Computed values

PBE+D3(BJ) run on trigonal ordered Hf₀.₅Zr₀.₅S₂ (space group No. 164) finished: volume = 22 Å³/atom
LDA run on orthorhombic Pt₂NiAg₂Cu₇ intermetallic (space group No. 25), +2% biaxial strain in the (001) plane finished: volume = 13 Å³/atom